Mg$_{7}$Rh$_{2}$Sn$_{2}$ (space group Immm, orthorhombic)
functional: DFT-r2SCAN
resistivity times mean free path along worst axis: 19.9 ×10⁻¹⁶ Ω m²

K$_{2}$PuO$_{3}$ (space group C2/m, monoclinic)
functional: DFT-r2SCAN
sizes of spin moments (with spin-orbit coupling, Pu): 3.45 μB
net spin moment (with spin-orbit coupling): 3.86 μB per formula unit

TaNbNi (space group Ima2)
functional: DFT-r2SCAN
resistivity times mean free path along worst axis: 12.2 ×10⁻¹⁶ Ω m²

La$_{3}$Pd$_{2}$Pt$_{2}$Ge$_{4}$ (space group Immm, orthorhombic)
functional: DFT-r2SCAN
interband ε2 (3 eV): 9.7
interband ε2 (5 eV): 8.5

FeCo (space group Imma)
functional: DFT-r2SCAN
site moments (Fe): 2.97 μB
site moments (Co): 1.99 μB
observed: FeCo (Pm-3m): ordered moment = 2.9 μB (for Fe, ordered alloy, neutron diffraction and magnetometer), ordered moment = 1.8 μB (for Co, ordered alloy, approximate, neutron diffraction and magnetization)

CuHfTiS$_{4}$ (space group Imma, orthorhombic)
functional: DFT-r2SCAN
elastic constant (C44): 36.8 GPa
elastic constant (C55): 46.0 GPa
elastic constant (C66): 33.2 GPa

La$_{2}$Pt$_{2}$Au$_{3}$ (space group C2/m, monoclinic)
functional: DFT-r2SCAN
states at the Fermi level: 0.38 per eV per atom

CoGeO3 (space group C2/c)
functional: DFT-HSE06
calculated least direct gap: 2.93 eV

Ta2MnFe3 (space group R-3m)
functional: DFT-r2SCAN
shear modulus: 116 GPa
Young's modulus: 289 GPa
Poisson ratio: 0.25
density: 12 g/cm³
hydrostatic bulk modulus: 190 GPa
universal anisotropy index: 0.09

AgCuTiS$_{3}$ (space group P2$_{1}$/m, monoclinic)
functional: DFT-r2SCAN
energy above hull: 40 meV/atom
cohesive energy: 4.22 eV/atom
density: 4.78 g/cm³

SrCuScTe$_{2}$S (space group Cmcm, orthorhombic)
functional: DFT-HSE06
calculated band gap: 1.05 eV

Sc$_{5}$ZrPt$_{4}$ (space group P4/mmm, tetragonal)
functional: DFT-r2SCAN
states at the Fermi level: 0.64 per eV per atom

K$_{3}$CmF$_{8}$ (space group I4/mmm, tetragonal)
functional: DFT-r2SCAN
volume: 17.0 Å³/atom

Ni$_{4}$Rh$_{5}$ (space group I4/mmm, tetragonal)
functional: DFT-r2SCAN
interband ε2 (0.5 eV): 179
interband ε2 (0.75 eV): 94
interband ε2 (1 eV): 63
interband ε2 (1.25 eV): 53
interband ε2 (1.5 eV): 42
interband ε2 (2 eV): 30

Ca$_{2}$Cu$_{2}$Al (space group C2/c, monoclinic)
functional: DFT-r2SCAN
quadrupole coupling size (Cu): 28.3 MHz
highest NQR line (Cu): 14.2 MHz
field gradient Vzz (Al): -0.71 ×10²¹ V/m²
field gradient's asymmetry (Al): 0.91
quadrupole coupling size (Al): 2.50 MHz
highest NQR line (Al): 0.672 MHz

Co$_{3}$Pd$_{5}$ (space group P4/mmm, tetragonal)
functional: DFT-r2SCAN
electrons per atom (filled shells, Co 3d): 7.6
band centre from the Fermi level (filled shells, Co 3d): -2.75 eV
electrons per atom (filled shells, Pd 4d): 9.3
band centre from the Fermi level (filled shells, Pd 4d): -3.08 eV